Relaxed structures from a DFT study of NH3 adsorbed on Ir(111) precovered with 7.8 CO per nm²

They can include metastable forms and reference structures, such as a clean host or a free molecule. Learned potentials proposed many of the starting structures, and made any amorphous part.

A slab (C8H3Ir96NO8), relaxed in rev-vdW-DF2 with the first 64 atoms held:
116
Lattice="10.9144 0 0 -5.4572 9.4522 0 0 0 27.5" pbc="T T F"
Ir 1.364 0.788 6
Ir 4.093 0.788 6
Ir 6.822 0.788 6
Ir 9.55 0.788 6
Ir 0 3.151 6
Ir 2.729 3.151 6
Ir 5.457 3.151 6
Ir 8.186 3.151 6
Ir -1.364 5.514 6
Ir 1.364 5.514 6
Ir 4.093 5.514 6
Ir 6.822 5.514 6
Ir -2.729 7.877 6
Ir 0 7.877 6
Ir 2.729 7.877 6
Ir 5.457 7.877 6
Ir 0 0 8.228
Ir 2.729 0 8.228
Ir 5.457 0 8.228
Ir 8.186 0 8.228
Ir -1.364 2.363 8.228
Ir 1.364 2.363 8.228
Ir 4.093 2.363 8.228
Ir 6.822 2.363 8.228
Ir -2.729 4.726 8.228
Ir 0 4.726 8.228
Ir 2.729 4.726 8.228
Ir 5.457 4.726 8.228
Ir -4.093 7.089 8.228
Ir -1.364 7.089 8.228
Ir 1.364 7.089 8.228
Ir 4.093 7.089 8.228
Ir 0 1.575 10.456
Ir 2.729 1.575 10.456
Ir 5.457 1.575 10.456
Ir 8.186 1.575 10.456
Ir -1.364 3.938 10.456
Ir 1.364 3.938 10.456
Ir 4.093 3.938 10.456
Ir 6.822 3.938 10.456
Ir -2.729 6.301 10.456
Ir 0 6.301 10.456
Ir 2.729 6.301 10.456
Ir 5.457 6.301 10.456
Ir -4.093 8.665 10.456
Ir -1.364 8.665 10.456
Ir 1.364 8.665 10.456
Ir 4.093 8.665 10.456
Ir 1.364 0.788 12.684
Ir 4.093 0.788 12.684
Ir 6.822 0.788 12.684
Ir 9.55 0.788 12.684
Ir 0 3.151 12.684
Ir 2.729 3.151 12.684
Ir 5.457 3.151 12.684
Ir 8.186 3.151 12.684
Ir -1.364 5.514 12.684
Ir 1.364 5.514 12.684
Ir 4.093 5.514 12.684
Ir 6.822 5.514 12.684
Ir -2.729 7.877 12.684
Ir 0 7.877 12.684
Ir 2.729 7.877 12.684
Ir 5.457 7.877 12.684
Ir 0.029 0.008 14.905
Ir 1.362 2.339 14.905
Ir 4.091 2.349 14.882
Ir -1.353 2.373 14.877
Ir 6.818 2.366 14.881
Ir -0.007 4.735 14.883
Ir 2.733 4.721 14.862
Ir 5.48 4.734 14.91
Ir 8.173 4.736 14.912
Ir -4.085 7.082 14.95
Ir -1.364 7.092 14.949
Ir 1.345 7.095 14.916
Ir 4.112 7.089 14.883
Ir -2.732 9.449 14.95
Ir -0.009 9.428 14.917
Ir 2.732 9.441 14.893
Ir 5.48 1.573 17.029
Ir 8.193 1.56 17.021
Ir -1.351 3.926 17.03
Ir 1.392 3.943 17.023
Ir 4.078 3.941 17.027
Ir 2.747 6.283 17.034
Ir 4.089 8.667 17.023
Ir -2.712 6.262 17.249
Ir -4.117 8.674 17.247
Ir 1.423 8.678 17.157
Ir -0.043 1.611 17.301
Ir 2.76 1.633 17.295
Ir 6.824 3.87 17.292
Ir 0.063 6.252 17.295
Ir 5.403 6.281 17.303
Ir -1.324 8.681 17.283
C -0.346 1.846 19.105
C 2.841 1.988 19.105
C 6.776 3.45 19.086
C 0.333 5.984 19.092
C -2.693 6.104 19.09
C 5.057 6.168 19.11
C -4.254 8.72 19.089
C -1.225 8.768 19.11
N 1.716 8.827 19.333
H 2.719 8.724 19.527
H 6.89 0.301 19.673
H 1.218 8.124 19.89
O -0.563 2.008 20.232
O 2.889 2.226 20.237
O 6.739 3.129 20.202
O 0.536 5.848 20.229
O -2.681 5.999 20.243
O 4.818 6.088 20.242
O -4.345 8.756 20.243
O -1.127 8.82 20.267

A slab (C8H3Ir96NO8), relaxed in rev-vdW-DF2 with the first 64 atoms held:
116
Lattice="10.9144 0 0 -5.4572 9.4522 0 0 0 27.5" pbc="T T F"
Ir 1.364 0.788 6
Ir 4.093 0.788 6
Ir 6.822 0.788 6
Ir 9.55 0.788 6
Ir 0 3.151 6
Ir 2.729 3.151 6
Ir 5.457 3.151 6
Ir 8.186 3.151 6
Ir -1.364 5.514 6
Ir 1.364 5.514 6
Ir 4.093 5.514 6
Ir 6.822 5.514 6
Ir -2.729 7.877 6
Ir 0 7.877 6
Ir 2.729 7.877 6
Ir 5.457 7.877 6
Ir 0 0 8.228
Ir 2.729 0 8.228
Ir 5.457 0 8.228
Ir 8.186 0 8.228
Ir -1.364 2.363 8.228
Ir 1.364 2.363 8.228
Ir 4.093 2.363 8.228
Ir 6.822 2.363 8.228
Ir -2.729 4.726 8.228
Ir 0 4.726 8.228
Ir 2.729 4.726 8.228
Ir 5.457 4.726 8.228
Ir -4.093 7.089 8.228
Ir -1.364 7.089 8.228
Ir 1.364 7.089 8.228
Ir 4.093 7.089 8.228
Ir 0 1.575 10.456
Ir 2.729 1.575 10.456
Ir 5.457 1.575 10.456
Ir 8.186 1.575 10.456
Ir -1.364 3.938 10.456
Ir 1.364 3.938 10.456
Ir 4.093 3.938 10.456
Ir 6.822 3.938 10.456
Ir -2.729 6.301 10.456
Ir 0 6.301 10.456
Ir 2.729 6.301 10.456
Ir 5.457 6.301 10.456
Ir -4.093 8.665 10.456
Ir -1.364 8.665 10.456
Ir 1.364 8.665 10.456
Ir 4.093 8.665 10.456
Ir 1.364 0.788 12.684
Ir 4.093 0.788 12.684
Ir 6.822 0.788 12.684
Ir 9.55 0.788 12.684
Ir 0 3.151 12.684
Ir 2.729 3.151 12.684
Ir 5.457 3.151 12.684
Ir 8.186 3.151 12.684
Ir -1.364 5.514 12.684
Ir 1.364 5.514 12.684
Ir 4.093 5.514 12.684
Ir 6.822 5.514 12.684
Ir -2.729 7.877 12.684
Ir 0 7.877 12.684
Ir 2.729 7.877 12.684
Ir 5.457 7.877 12.684
Ir 2.743 0.014 14.888
Ir 5.471 0.008 14.903
Ir 1.367 2.357 14.876
Ir 4.099 2.35 14.904
Ir 9.526 2.367 14.925
Ir -0.007 4.723 14.879
Ir 2.738 4.725 14.883
Ir 5.469 4.717 14.883
Ir -1.359 7.085 14.889
Ir 1.383 7.09 14.902
Ir 4.084 7.089 14.904
Ir 6.826 7.076 14.882
Ir 5.441 9.446 14.884
Ir 6.834 2.356 14.959
Ir -2.724 4.726 14.955
Ir 2.722 9.44 14.97
Ir 0.017 1.562 17.025
Ir 1.38 3.932 17.025
Ir 4.088 3.932 17.027
Ir 0.015 6.288 17.028
Ir 5.473 6.298 17.036
Ir -4.076 8.667 17.019
Ir -1.368 8.664 17.028
Ir 8.219 1.573 17.168
Ir 2.684 1.57 17.306
Ir 5.435 1.572 17.278
Ir -1.299 3.941 17.29
Ir 6.803 3.968 17.271
Ir 2.749 6.236 17.277
Ir -2.71 6.361 17.298
Ir 1.346 8.627 17.279
Ir 4.153 8.65 17.287
C 2.333 1.58 19.116
C 5.3 1.564 19.108
C -0.977 4.032 19.096
C 6.622 4.22 19.085
C 2.832 5.869 19.087
C -2.624 6.733 19.105
C 1.132 8.352 19.085
C 4.479 8.537 19.092
N 8.332 1.561 19.358
H 9.312 1.56 19.66
H 7.89 0.734 19.77
H 7.889 2.38 19.785
O 2.075 1.587 20.245
O -0.787 4.081 20.242
O 6.536 4.367 20.235
O 2.899 5.616 20.215
O -2.554 6.978 20.235
O 1.028 8.188 20.231
O 4.67 8.485 20.237
O 5.243 1.564 20.267

A slab (C8H3Ir96NO8), relaxed in rev-vdW-DF2 with the first 64 atoms held:
116
Lattice="10.9144 0 0 -5.4572 9.4522 0 0 0 27.5" pbc="T T F"
Ir 1.364 0.788 6
Ir 4.093 0.788 6
Ir 6.822 0.788 6
Ir 9.55 0.788 6
Ir 0 3.151 6
Ir 2.729 3.151 6
Ir 5.457 3.151 6
Ir 8.186 3.151 6
Ir -1.364 5.514 6
Ir 1.364 5.514 6
Ir 4.093 5.514 6
Ir 6.822 5.514 6
Ir -2.729 7.877 6
Ir 0 7.877 6
Ir 2.729 7.877 6
Ir 5.457 7.877 6
Ir 0 0 8.228
Ir 2.729 0 8.228
Ir 5.457 0 8.228
Ir 8.186 0 8.228
Ir -1.364 2.363 8.228
Ir 1.364 2.363 8.228
Ir 4.093 2.363 8.228
Ir 6.822 2.363 8.228
Ir -2.729 4.726 8.228
Ir 0 4.726 8.228
Ir 2.729 4.726 8.228
Ir 5.457 4.726 8.228
Ir -4.093 7.089 8.228
Ir -1.364 7.089 8.228
Ir 1.364 7.089 8.228
Ir 4.093 7.089 8.228
Ir 0 1.575 10.456
Ir 2.729 1.575 10.456
Ir 5.457 1.575 10.456
Ir 8.186 1.575 10.456
Ir -1.364 3.938 10.456
Ir 1.364 3.938 10.456
Ir 4.093 3.938 10.456
Ir 6.822 3.938 10.456
Ir -2.729 6.301 10.456
Ir 0 6.301 10.456
Ir 2.729 6.301 10.456
Ir 5.457 6.301 10.456
Ir -4.093 8.665 10.456
Ir -1.364 8.665 10.456
Ir 1.364 8.665 10.456
Ir 4.093 8.665 10.456
Ir 1.364 0.788 12.684
Ir 4.093 0.788 12.684
Ir 6.822 0.788 12.684
Ir 9.55 0.788 12.684
Ir 0 3.151 12.684
Ir 2.729 3.151 12.684
Ir 5.457 3.151 12.684
Ir 8.186 3.151 12.684
Ir -1.364 5.514 12.684
Ir 1.364 5.514 12.684
Ir 4.093 5.514 12.684
Ir 6.822 5.514 12.684
Ir -2.729 7.877 12.684
Ir 0 7.877 12.684
Ir 2.729 7.877 12.684
Ir 5.457 7.877 12.684
Ir 5.478 0.004 14.908
Ir 8.176 0.001 14.909
Ir 1.378 2.37 14.891
Ir 4.116 2.373 14.909
Ir 9.529 2.356 14.883
Ir -0.004 4.719 14.889
Ir 2.741 4.715 14.912
Ir 5.468 4.722 14.945
Ir 8.164 4.732 14.901
Ir -1.375 7.09 14.88
Ir 1.374 7.091 14.883
Ir 4.109 7.081 14.882
Ir -2.723 9.444 14.887
Ir 5.46 9.435 14.879
Ir 6.818 2.351 14.958
Ir -4.085 7.084 14.959
Ir 0.019 1.584 17.019
Ir 2.721 1.577 17.029
Ir -1.342 3.928 17.022
Ir 0.02 6.29 17.028
Ir 2.721 6.295 17.031
Ir -1.352 8.654 17.029
Ir 4.107 8.657 17.037
Ir 1.324 3.933 17.159
Ir 6.855 3.933 17.242
Ir 5.435 1.53 17.282
Ir 8.257 1.55 17.294
Ir 4.056 3.937 17.287
Ir -2.656 6.312 17.295
Ir 5.436 6.338 17.271
Ir 1.381 8.599 17.286
Ir -4.076 8.723 17.304
C 5.267 1.29 19.104
C 8.604 1.423 19.1
C 3.928 3.928 19.112
C 6.953 3.92 19.086
C -2.306 6.409 19.102
C 5.29 6.555 19.101
C 1.447 8.199 19.087
C -4.006 9.121 19.103
N 1.039 3.944 19.328
H 0.032 3.931 19.52
H 1.456 3.125 19.784
H 1.43 4.787 19.765
O 5.166 1.121 20.245
O 8.845 1.336 20.231
O 7.011 3.907 20.242
O -2.064 6.489 20.234
O 5.207 6.708 20.245
O 1.498 7.901 20.206
O -3.951 9.403 20.227
O 3.811 3.925 20.269

A slab (C8H3Ir96NO8), relaxed in rev-vdW-DF2 with the first 64 atoms held:
116
Lattice="10.9144 0 0 -5.4572 9.4522 0 0 0 27.5" pbc="T T F"
Ir 1.364 0.788 6
Ir 4.093 0.788 6
Ir 6.822 0.788 6
Ir 9.55 0.788 6
Ir 0 3.151 6
Ir 2.729 3.151 6
Ir 5.457 3.151 6
Ir 8.186 3.151 6
Ir -1.364 5.514 6
Ir 1.364 5.514 6
Ir 4.093 5.514 6
Ir 6.822 5.514 6
Ir -2.729 7.877 6
Ir 0 7.877 6
Ir 2.729 7.877 6
Ir 5.457 7.877 6
Ir 0 0 8.228
Ir 2.729 0 8.228
Ir 5.457 0 8.228
Ir 8.186 0 8.228
Ir -1.364 2.363 8.228
Ir 1.364 2.363 8.228
Ir 4.093 2.363 8.228
Ir 6.822 2.363 8.228
Ir -2.729 4.726 8.228
Ir 0 4.726 8.228
Ir 2.729 4.726 8.228
Ir 5.457 4.726 8.228
Ir -4.093 7.089 8.228
Ir -1.364 7.089 8.228
Ir 1.364 7.089 8.228
Ir 4.093 7.089 8.228
Ir 0 1.575 10.456
Ir 2.729 1.575 10.456
Ir 5.457 1.575 10.456
Ir 8.186 1.575 10.456
Ir -1.364 3.938 10.456
Ir 1.364 3.938 10.456
Ir 4.093 3.938 10.456
Ir 6.822 3.938 10.456
Ir -2.729 6.301 10.456
Ir 0 6.301 10.456
Ir 2.729 6.301 10.456
Ir 5.457 6.301 10.456
Ir -4.093 8.665 10.456
Ir -1.364 8.665 10.456
Ir 1.364 8.665 10.456
Ir 4.093 8.665 10.456
Ir 1.364 0.788 12.684
Ir 4.093 0.788 12.684
Ir 6.822 0.788 12.684
Ir 9.55 0.788 12.684
Ir 0 3.151 12.684
Ir 2.729 3.151 12.684
Ir 5.457 3.151 12.684
Ir 8.186 3.151 12.684
Ir -1.364 5.514 12.684
Ir 1.364 5.514 12.684
Ir 4.093 5.514 12.684
Ir 6.822 5.514 12.684
Ir -2.729 7.877 12.684
Ir 0 7.877 12.684
Ir 2.729 7.877 12.684
Ir 5.457 7.877 12.684
Ir 2.745 0.013 14.884
Ir 5.471 0.013 14.904
Ir 1.375 2.356 14.876
Ir 9.527 2.368 14.927
Ir -2.722 4.722 14.949
Ir -0.007 4.716 14.88
Ir 2.738 4.717 14.879
Ir 5.462 4.708 14.903
Ir -4.083 7.07 14.887
Ir -1.368 7.085 14.882
Ir 1.369 7.098 14.877
Ir 4.103 7.094 14.881
Ir 5.442 9.45 14.884
Ir 4.1 2.367 14.954
Ir 6.826 2.359 14.965
Ir 2.723 9.451 14.964
Ir 0.017 1.559 17.025
Ir 1.371 3.95 17.029
Ir 0.024 6.288 17.024
Ir 2.726 6.288 17.02
Ir 5.464 6.305 17.032
Ir -4.079 8.662 17.018
Ir -1.361 8.656 17.026
Ir 8.226 1.561 17.171
Ir 2.68 1.549 17.295
Ir 5.453 1.549 17.277
Ir -1.292 3.938 17.291
Ir 4.053 3.981 17.279
Ir 6.827 3.962 17.251
Ir -2.708 6.364 17.299
Ir 1.361 8.601 17.287
Ir 4.15 8.627 17.295
C 2.332 1.415 19.105
C 5.356 1.461 19.108
C -0.943 4.013 19.095
C 3.801 4.239 19.093
C 6.802 4.152 19.077
C -2.616 6.74 19.106
C 1.233 8.194 19.079
C 4.441 8.398 19.096
N 8.377 1.505 19.359
H 9.365 1.479 19.63
H 7.936 0.666 19.748
H 7.956 2.31 19.833
O 2.09 1.33 20.234
O -0.729 4.046 20.236
O 6.817 4.238 20.237
O 3.621 4.395 20.226
O -2.542 6.995 20.233
O 1.185 7.941 20.212
O 4.619 8.267 20.237
O 5.317 1.411 20.267

A slab (C8Ir96O8), relaxed in rev-vdW-DF2 with the first 64 atoms held:
112
Lattice="10.9144 0 0 -5.4572 9.4522 0 0 0 27.5" pbc="T T F"
Ir 1.364 0.788 6
Ir 4.093 0.788 6
Ir 6.822 0.788 6
Ir 9.55 0.788 6
Ir 0 3.151 6
Ir 2.729 3.151 6
Ir 5.457 3.151 6
Ir 8.186 3.151 6
Ir -1.364 5.514 6
Ir 1.364 5.514 6
Ir 4.093 5.514 6
Ir 6.822 5.514 6
Ir -2.729 7.877 6
Ir 0 7.877 6
Ir 2.729 7.877 6
Ir 5.457 7.877 6
Ir 0 0 8.228
Ir 2.729 0 8.228
Ir 5.457 0 8.228
Ir 8.186 0 8.228
Ir -1.364 2.363 8.228
Ir 1.364 2.363 8.228
Ir 4.093 2.363 8.228
Ir 6.822 2.363 8.228
Ir -2.729 4.726 8.228
Ir 0 4.726 8.228
Ir 2.729 4.726 8.228
Ir 5.457 4.726 8.228
Ir -4.093 7.089 8.228
Ir -1.364 7.089 8.228
Ir 1.364 7.089 8.228
Ir 4.093 7.089 8.228
Ir 0 1.575 10.456
Ir 2.729 1.575 10.456
Ir 5.457 1.575 10.456
Ir 8.186 1.575 10.456
Ir -1.364 3.938 10.456
Ir 1.364 3.938 10.456
Ir 4.093 3.938 10.456
Ir 6.822 3.938 10.456
Ir -2.729 6.301 10.456
Ir 0 6.301 10.456
Ir 2.729 6.301 10.456
Ir 5.457 6.301 10.456
Ir -4.093 8.665 10.456
Ir -1.364 8.665 10.456
Ir 1.364 8.665 10.456
Ir 4.093 8.665 10.456
Ir 1.364 0.788 12.684
Ir 4.093 0.788 12.684
Ir 6.822 0.788 12.684
Ir 9.55 0.788 12.684
Ir 0 3.151 12.684
Ir 2.729 3.151 12.684
Ir 5.457 3.151 12.684
Ir 8.186 3.151 12.684
Ir -1.364 5.514 12.684
Ir 1.364 5.514 12.684
Ir 4.093 5.514 12.684
Ir 6.822 5.514 12.684
Ir -2.729 7.877 12.684
Ir 0 7.877 12.684
Ir 2.729 7.877 12.684
Ir 5.457 7.877 12.684
Ir 2.744 0.013 14.893
Ir 5.468 0.004 14.905
Ir 1.37 2.359 14.883
Ir 4.098 2.352 14.908
Ir 6.824 2.361 14.924
Ir 9.533 2.37 14.9
Ir -0.008 4.724 14.889
Ir 2.738 4.727 14.891
Ir 5.47 4.72 14.892
Ir -1.357 7.085 14.894
Ir 1.383 7.089 14.913
Ir 4.086 7.094 14.921
Ir 6.827 7.075 14.889
Ir 2.72 9.438 14.929
Ir 5.448 9.444 14.885
Ir -2.723 4.729 14.953
Ir 0.001 1.563 17.028
Ir 1.374 3.935 17.034
Ir 4.094 3.932 17.034
Ir 0.015 6.284 17.043
Ir -4.082 8.663 17.025
Ir -1.364 8.663 17.035
Ir 8.209 1.571 17.062
Ir 5.477 6.303 17.051
Ir 2.688 1.57 17.299
Ir 5.451 1.571 17.275
Ir -1.309 3.912 17.295
Ir 6.812 3.952 17.265
Ir 2.754 6.243 17.283
Ir -2.706 6.353 17.297
Ir 1.358 8.64 17.276
Ir 4.14 8.675 17.292
C 2.371 1.584 19.121
C 5.363 1.563 19.118
C -1.081 3.798 19.126
C 6.722 4.121 19.106
C 2.864 5.908 19.099
C -2.591 6.684 19.113
C 1.23 8.444 19.108
C 4.359 8.786 19.123
O 2.953 5.675 20.229
O -2.498 6.904 20.244
O 2.142 1.595 20.253
O 5.292 1.561 20.271
O -0.933 3.728 20.271
O 6.675 4.253 20.253
O 1.156 8.293 20.252
O 4.503 8.856 20.268
